First-principles data

Task: estimate the PBEsol result for AlLiS2 in R-3m (remark: doubtful).
Answer: orientationally averaged effective hole mass (harmonic average) 0.762 m₀

Task: estimate the mBEEF result for CaNa2S2 in P-3m1.
Answer: orientationally averaged effective hole mass (harmonic average) 1.616 m₀

Task: estimate the mBEEF result for AsPdSc in F-43m.
Answer: orientationally averaged effective hole mass (harmonic average) 0.181 m₀

Q: What does r2SCAN give for Al3AsInPSb2 in Cm?
A: The orientationally averaged effective hole mass (harmonic average) is 0.204 m₀, the frequency of the highest optical mode at Γ in the computed cell is 388.1 1/cm and the energy relative to the composition-weighted average of In4PAsSb2 and Al4PAsSb2 in their I-42m forms is 2.679 meV atom⁻¹.

Q: What does r2SCAN-L give for Ge3Si2Sn in I-4m2?
A: The orientationally averaged effective hole mass (harmonic average) is 0.093 m₀.

Task: estimate the r2SCAN result for O3SiZn in R3c.
Answer: orientationally averaged effective hole mass (harmonic average) 1.984 m₀

Task: estimate the WC result for K2ZrH6 in P-62m.
Answer: orientationally averaged effective hole mass (harmonic average) 2.696 m₀, arithmetic mean of the Voigt and Reuss shear moduli 23.72 GPa, Young's modulus (Voigt–Reuss–Hill average) 58.76 GPa, single-crystal elastic constant C11 66.64 GPa and single-crystal elastic constant C12 22.52 GPa

Q: What does PBEsol+D3(BJ)-ATM give for Ga2MgS4 in P-42m (remark: doubtful)?
A: The orientationally averaged effective hole mass (harmonic average) is 0.973 m₀.

Task: estimate the PBEsol result for Li2CdSnTeSe3 in Cm (remark: doubtful).
Answer: orientationally averaged effective hole mass (harmonic average) 0.363 m₀

Q: What does TASK give for GaO3Y in R32 (remark: doubtful)?
A: The orientationally averaged effective hole mass (harmonic average) is 2.004 m₀.

Q: What does rSCAN give for CsI3Tl2 in P-3m1?
A: The orientationally averaged effective hole mass (harmonic average) is 1.221 m₀.

Q: What does r2SCAN give for Au2K2SSe3 in Amm2?
A: The orientationally averaged effective hole mass (harmonic average) is 1.697 m₀.